[PBEsol0] HgCd4MgS6 (space group Cm, #8), neutral S vacancy (V_S) (site 4 of 6), 36-atom cell: computed widest gap near the Fermi level = 3.041 eV, computed gap between filled and empty levels = 3.041 eV
[r2SCAN+SOC] Mg2LaPt2 (space group I4/mmm), (100) surface, 8.1 Å film: work function = 3.48 eV